First-principles data

Compound & Space group & measured & Theory & Calculated energy band gap [eV] \\
\hline
Ag$_{3}$Pt$_{4}$W & I4/mmm & - & HSE12s & 0.00 \\
Te$_{2}$I & C2/m & Te2I (phase not stated): band gap = 0.69 eV (single crystal, thermal gap from conductivity, electrical conductivity vs temperature) & HSE06+D3 & 0.97 \\
HfAg$_{3}$KTe$_{4}$ & P-43m & - & HSE & 2.28 \\
C4H4O2 & P21 & - & HSE06+D3 & 5.04 \\